{"formula": "BaIrO3", "sg": "C2/c", "xc": "r2SCAN", "E_f [eV per atom]": -1.78}